BiFe2PaO8 (space group #119) was studied in r2SCAN+U, where its resistivity times mean free path along worst axis equals 343 ×10⁻¹⁶ Ω m² and its spin polarisation of current equals 58 %.
Y2MgIr4Sn3 (space group #115) was studied in DFT (r2SCAN), where its resistivity times mean free path along worst axis equals 23.1 ×10⁻¹⁶ Ω m².
Ca3Ni8In4 (space group P63mc) was studied in DFT (r2SCAN), where its resistivity times mean free path along worst axis equals 36.1 ×10⁻¹⁶ Ω m².
NbCo2B2 (space group #139) was studied in DFT (r2SCAN), where its resistivity times mean free path along worst axis equals 10.8 ×10⁻¹⁶ Ω m².
Ti6WIn (space group R-3m) was studied in DFT (r2SCAN), where its resistivity times mean free path along worst axis equals 46.7 ×10⁻¹⁶ Ω m².
Within DFT (r2SCAN), Ac2MnSbS6 (space group #14) is found to have a resistivity times mean free path along worst axis of 211 ×10⁻¹⁶ Ω m² and a spin polarisation of current of 62 %.
Within DFT (r2SCAN), Ti3CuAl3Ge2 (space group P-62m) is found to have a resistivity times mean free path along worst axis of 72.2 ×10⁻¹⁶ Ω m².
Within DFT (r2SCAN), Hf2ZrNiPd3As4 (space group #6) is found to have a resistivity times mean free path along worst axis of 310 ×10⁻¹⁶ Ω m².
La2Pd4Ga3 (space group #64) was studied in DFT (r2SCAN), where its resistivity times mean free path along worst axis equals 25.9 ×10⁻¹⁶ Ω m².
Within DFT (r2SCAN), Mg4In3Sn2 (space group #2) is found to have a resistivity times mean free path along worst axis of 14.7 ×10⁻¹⁶ Ω m².
ScAuAl4Ge2 (space group #166) was studied in DFT (r2SCAN), where its resistivity times mean free path along worst axis equals 88.9 ×10⁻¹⁶ Ω m².
HfTaMnRu (space group #99) was studied in DFT (r2SCAN), where its resistivity times mean free path along worst axis equals 30.8 ×10⁻¹⁶ Ω m².
Within r2SCAN+rVV10, Ti3TaS8 (space group #166) is found to have a resistivity times mean free path along worst axis of 88.0 ×10⁻¹⁶ Ω m².
V2Co2Au (space group P4/mbm) was studied in DFT (r2SCAN), where its resistivity times mean free path along worst axis equals 20.7 ×10⁻¹⁶ Ω m².
Y3FeAl3Ge2 (space group #189) was studied in DFT (r2SCAN), where its resistivity times mean free path along worst axis equals 998 ×10⁻¹⁶ Ω m².
Within DFT (r2SCAN), Ca3MnNi8 (space group #160) is found to have a resistivity times mean free path along worst axis of 25.4 ×10⁻¹⁶ Ω m² and a spin polarisation of current of 11 %.
Ba4Ag (space group P4/nbm) was studied in DFT (r2SCAN), where its resistivity times mean free path along worst axis equals 48.2 ×10⁻¹⁶ Ω m².
Within DFT (r2SCAN), Hf2CrFe3 (space group #166) is found to have a resistivity times mean free path along worst axis of 34.3 ×10⁻¹⁶ Ω m².
Within DFT (r2SCAN), Pt3CuZn (space group #15) is found to have a resistivity times mean free path along worst axis of 20.6 ×10⁻¹⁶ Ω m².
Within DFT (r2SCAN), Hf6CrAl2 (space group #189) is found to have a resistivity times mean free path along worst axis of 49.1 ×10⁻¹⁶ Ω m².
Zr4Zn2In5 (space group #10) was studied in DFT (r2SCAN), where its resistivity times mean free path along worst axis equals 73.5 ×10⁻¹⁶ Ω m².
Pt2P (space group #36) was studied in DFT (r2SCAN), where its resistivity times mean free path along worst axis equals 40.8 ×10⁻¹⁶ Ω m².
V4SnSiC2 (space group #187) was studied in DFT (r2SCAN), where its resistivity times mean free path along worst axis equals 32.7 ×10⁻¹⁶ Ω m² and its spin polarisation of current equals -2 %.
Within DFT (r2SCAN), ZnGa7Al4 (space group #2) is found to have a resistivity times mean free path along worst axis of 7.47 ×10⁻¹⁶ Ω m².
Zr3InC2 MAX phase was studied in DFT (r2SCAN), where its resistivity times mean free path along worst axis equals 69.6 ×10⁻¹⁶ Ω m².
Within r2SCAN+rVV10, La8SiSb5 (space group #82) is found to have a resistivity times mean free path along worst axis of 38.8 ×10⁻¹⁶ Ω m².
Sc3Mg2Ag4 (space group #164) was studied in DFT (r2SCAN), where its resistivity times mean free path along worst axis equals 15.9 ×10⁻¹⁶ Ω m².
Pd2Ag5Ga (space group Pbam) was studied in DFT (r2SCAN), where its resistivity times mean free path along worst axis equals 19.5 ×10⁻¹⁶ Ω m².
Within DFT (r2SCAN), LaIrPtSn2 (space group P4/nmm) is found to have a resistivity times mean free path along worst axis of 38.7 ×10⁻¹⁶ Ω m².
Within DFT (r2SCAN), Cr3NiIr4 (space group #139) is found to have a resistivity times mean free path along worst axis of 22.9 ×10⁻¹⁶ Ω m².
Y2Fe4Co13 (space group #160) was studied in DFT (r2SCAN), where its resistivity times mean free path along worst axis equals 17.3 ×10⁻¹⁶ Ω m² and its spin polarisation of current equals 85 %.
Ta2Fe (space group #139) was studied in DFT (r2SCAN), where its resistivity times mean free path along worst axis equals 21.2 ×10⁻¹⁶ Ω m² and its spin polarisation of current equals -7 %.